Calculations on Fe$_{2}$NiPt (Cmmm) with PET-OMat-S (machine-learned potential) yield a lowest optical phonon at the zone centre (negative if imaginary) of 113.3 cm⁻¹.
Calculations on AgCdGaPt (F$\bar{4}$3m) with MACE-MPA-0 (machine-learned potential) yield a lowest optical phonon at the zone centre (negative if imaginary) of 70.48 cm⁻¹.
Calculations on Hg$_{2}$SSe (P3m1) with PET-OMat-S (machine-learned potential) yield a lowest optical phonon at the zone centre (negative if imaginary) of 23.81 cm⁻¹.
Calculations on GaO$_{6}$Sc$_{3}$ (R$\bar{3}$) (at 6 GPa) with PBE yield a lowest optical phonon at the zone centre (negative if imaginary) of 171.6 cm⁻¹, a mean electronic relative permittivity of 4.519, a long-wavelength refractive index (mean over directions) of 2.126 and a birefringence (extraordinary less ordinary index) of -0.116.
With PBE, we obtain for WO3 (Pm-3m) (+2% uniaxial strain along [001]) a lowest optical phonon at the zone centre (negative if imaginary) of -390.9 cm⁻¹.
With PBE+D3(BJ), we obtain for Cd6SeS2Te3 (P31m) a lowest optical phonon at the zone centre (negative if imaginary) of 22.53 cm⁻¹.
Calculations on beta-N$_{4}$Sn$_{3}$ (P6$_{3}$/m) with MACE-MPA-0 (machine-learned potential) yield a lowest optical phonon at the zone centre (negative if imaginary) of -47.70 cm⁻¹.
Calculations on AlAs$_{3}$In$_{6}$P$_{4}$ (R3m) with GFN1-xTB (tight binding) yield a lowest optical phonon at the zone centre (negative if imaginary) of 14.35 cm⁻¹.
With PBE+D3(BJ), we obtain for HfSSe (P2/m) (-1.5% isotropic strain within the (100) plane) a lowest optical phonon at the zone centre (negative if imaginary) of 60.71 cm⁻¹.
Calculations on HfS2 (P63mc) with PBE+D3(BJ) yield a lowest optical phonon at the zone centre (negative if imaginary) of 19.96 cm⁻¹ and a mean electronic relative permittivity of 8.727. As measured, HfS2 (CdI2 type, P-3m1) has an electronic permittivity of 6.2 (in the basal plane, 298 K, infrared reflectance).
Calculations on CuAlTe2 (P3m1) (-3% biaxial strain in the (0001) plane, other dimensions held) with PBE yield a lowest optical phonon at the zone centre (negative if imaginary) of 32.45 cm⁻¹.
With PBE, we obtain for Cd$_{2}$MgO$_{3}$ (P$\bar{3}$m1) (+1% isotropic strain within the (0001) plane) a lowest optical phonon at the zone centre (negative if imaginary) of 87.98 cm⁻¹.
With r2SCAN, we obtain for orthorhombic tridymite (O$_{2}$Si) (C222$_{1}$) (under uniaxial strain of +1.6% in the [100] direction, other dimensions fixed) a lowest optical phonon at the zone centre (negative if imaginary) of 45.52 cm⁻¹.
Calculations on AlB$_{3}$N$_{3}$P (Cm) with GFN1-xTB (tight binding) yield a lowest optical phonon at the zone centre (negative if imaginary) of 149.4 cm⁻¹.
With PBE, we obtain for CdMgS$_{2}$ (P3m1) a lowest optical phonon at the zone centre (negative if imaginary) of 64.69 cm⁻¹ and a mean electronic relative permittivity of 4.896.
Calculations on TaWMo3As5 (P3m1) with PET-OMAD-S (machine-learned potential) yield a lowest optical phonon at the zone centre (negative if imaginary) of 70.30 cm⁻¹.
With PBE, we obtain for Ga2AlP3 (Imm2) (+4.5% shear strain between [001] and [100]) a lowest optical phonon at the zone centre (negative if imaginary) of 100.8 cm⁻¹ and a mean electronic relative permittivity of 9.760.
With PBEsol, we obtain for CdHgSSe (R3m) (+0.8% uniaxial deformation along [0001]) a lowest optical phonon at the zone centre (negative if imaginary) of 27.87 cm⁻¹.
With SevenNet-0 (machine-learned potential), we obtain for ScTe$_{2}$Y (R$\bar{3}$m) a lowest optical phonon at the zone centre (negative if imaginary) of 92.92 cm⁻¹.
With SevenNet-0 (machine-learned potential), we obtain for GaO$_{3}$Sc (R$\bar{3}$) (same cell size and shape as GaAlO$_{3}$) a lowest optical phonon at the zone centre (negative if imaginary) of 200.3 cm⁻¹.
With PBE, we obtain for CdP$_{2}$Pb (P$\bar{4}$m2) (at 2 GPa) a lowest optical phonon at the zone centre (negative if imaginary) of 45.59 cm⁻¹.
Calculations on BiO$_{4}$V (Cmmm) with PBE yield a lowest optical phonon at the zone centre (negative if imaginary) of -425.4 cm⁻¹.
Calculations on α-Sc (at 6 GPa) with PBEsol yield a lowest optical phonon at the zone centre (negative if imaginary) of 143.9 cm⁻¹.
With r2SCAN, we obtain for BaO$_{2}$Pb (P4/mmm) a lowest optical phonon at the zone centre (negative if imaginary) of -268.0 cm⁻¹.